Simulation summary

With HSE06, we obtain for a gallium monovacancy (VGa) in wurtzite GaN (#186) (spin state with total moment 0 μB for defect charge +1 and 1 μB for defect charge 0, metastable form of the defect at charge 0) (remark: the spin is unsure; may be a broken-symmetry spin state; from an extrapolated curve; such barriers missed their lab check, and real ones can be far lower) a classical capture barrier from the configuration-coordinate curves (hole capture at charge 0) of 0.01 eV.
Calculations on C on O's site next to C on O's site in bixbyite In2O3 (Ia-3) (charge +2, C2 symmetry, local vibrational mode: the only one, mainly a stretch of C-C) with r²SCAN (remark: its lab check passed, but had no case like this) yield an isotope shift of the harmonic wavenumber (¹³C in place of ¹²C at both of the defect's C) of -73.6 cm-1.
With PBEsol on r2SCAN geometries, we obtain for Co substituting for Sc at the (111) coherent twin boundary in Al₃Sc (#221) (remark: not checked against measurements; the reference site may not be converged; the guest's magnetic state differs between sites; a lower structure may be missing; this method finds another magnetic state) a segregation energy (on the site nearest the fault plane, negative if bound) of -0.073 eV and a segregation energy (on the lowest site near the fault, negative if bound) of -0.239 eV.
Calculations on the gas-phase ion-pair formation e⁻ + ZnEt(nBu) → ZnEt⁻ + nBu⁺ (rearranged) + e⁻ with PBE0-D3(BJ)//ωB97X-D3(BJ) (remark: not checked against measurements) yield a thermochemical threshold energy at 0 K of 9.06 eV.
With PBEsol + Boltzmann transport with a constant mean free path, we obtain for LaZn₅ (#191) (after r2SCAN structural relaxation) (remark: the same calculation in r2SCAN missed its lab check) an ordinary weak-field Hall coefficient at 295 K (negative if electron-like) (field along a) of -0.428 ×10⁻¹⁰ m³/C, an ordinary weak-field Hall coefficient at 295 K (negative if electron-like) (field along c) of 6.59 ×10⁻¹⁰ m³/C and an ordinary weak-field Hall coefficient at 295 K (negative if electron-like) (averaged over directions) of 1.91 ×10⁻¹⁰ m³/C.
With HSE06, we obtain for V_O with added N near the a-HfO₂/a-In₂O₃ interface (a-HfO₂ side of interface 1, d = 1.0 Å) (remark: one site in one model) a net spin moment (charge state -1) of 0.00 μB, a length of the N atom's shortest bond, to In (charge state -1) of 2.124 Å and an intrinsic atomic orbital (IAO) charge of the N atom (charge state -1) of -0.96 e.
With scalar-relativistic r2SCAN, we obtain for a free pair of neutral carbon and rubidium atoms (lowest-lying state found, rV(r)/(Z_1Z_2) in atomic units) (remark: not checked against measurements) a screening function (0.4 Å apart) of 0.117, a screening function (0.45 Å apart) of 0.0953, a screening function (0.5 Å apart) of 0.0787, a screening function (0.6 Å apart) of 0.0558, a screening function (0.7 Å apart) of 0.0407 and a screening function (0.8 Å apart) of 0.0291.
With PBEsol, we obtain for BaAg₂As₂ (#139) (after r2SCAN structural relaxation) a mean Fermi velocity of 4.70 ×10⁵ m/s.
With harmonic transition-state theory on RPBE//rev-vdW-DF2, we obtain for CH₃C(C)CC(CH₃)CO(ads) → CH₃C(C)CCCH₃(ads) + CO(ads) on Ru(101̄1) a log10 of the forward rate constant in s⁻¹ (200 °C) of 5.7, a log10 of the forward rate constant in s⁻¹ (300 °C) of 7.2, a log10 of the forward rate constant in s⁻¹ (400 °C) of 8.3 and a log10 of the backward rate constant in s⁻¹ (300 °C, per site at unit coverages) of -0.4.
Calculations on the reaction Al(CH3CH(CH2)CH3)2(N(CH3)2)* → Al(CH3CH(CH2)CH3)(N(CH3)2)* + CH3CH(CH2)CH3* on Al-terminated γ-TiAl(110) with r2SCAN+rVV10//rev-vdW-DF2 (remark: this method puts whole depositions too far uphill; the slab's lower magnetic state isn't used) yield a reaction energy (each species adsorbed separately) of -0.28 eV.
With transition-state theory on HSE06-D3(BJ)//r2SCAN+rVV10, we obtain for the reaction O-H* + MoO2Cl2 → O-MoO2Cl* + HCl at a full inhibitor layer of pyridine (bound by pyridine → pyridine*; 0.9 per nm²) on amorphous Al2O3 with 7.2 OH per nm² (1.11 nm² cell, gas at 10 Pa) (remark: not checked against measurements; one patch of a glass that a learned potential made; the slab has a lower form; with estimated vibrations) a Arrhenius activation energy of the reaction from the adsorbed state (400 °C) of 0.85 eV, a log10 of the rate constant of the reaction from the adsorbed state in s⁻¹ (400 °C) of 6.8 and a log10 of the reaction probability per collision (400 °C) of 0.0.
Calculations on the etch step (*Si)GeBr3 + HF(g) + H2O(g) → *SiH + GeBr3F(g) + H2O(g) (HF breaking the last Ge-Si back bond, with H2O as the proton's relay) on H-covered Si(111) with one adatom bound to each topmost Si (1.15 nm² surface cell) with HSE06-D3(BJ)//r2SCAN+rVV10 (remark: its k-points omit Γ, so the gap may be too wide) yield a lowest unoccupied level of the slab (after the step, with any gaseous product gone, relative to vacuum) of -3.42 eV.
With optB88-vdW//rev-vdW-DF2, we obtain for the H-transfer step from adsorbed CHC(O)O to the Ir(211) surface, CHC(O)O* → CC(O)O* + H* (remark: not checked against measurements) a reaction energy (each species adsorbed separately) of -0.40 eV.
Calculations on the gas-phase dissociative ionization e⁻ + Te(NMe2) → Te⁺ + NMe2 + 2 e⁻ with ωB97M-V//ωB97X-D3(BJ) (remark: not checked against measurements) yield a thermochemical threshold energy at 0 K of 10.83 eV.
Calculations on the reaction Mo((CH3)3CN)2Cl2(g) + CH3CH(CH3)OH(g) → Mo(s) + 2 CH3C(CH2)CH3(g) + CH3C(CH3)O(g) + H2(g) + N2(g) + 2 HCl(g) with ωB97M-V with measured sublimation enthalpies (remark: this method missed its lab check) yield a reaction enthalpy at 298 K of 1.41 eV.
Calculations on the gas-phase reaction Ti(NMe2)3(OtBu) → Ti(NMe2)3 + OtBu with PBE0-D3(BJ) (remark: not checked against measurements) yield a bond dissociation enthalpy at 298 K of 430.6 kJ/mol and a reaction entropy at 298 K and 1 bar of 176 J/(mol K).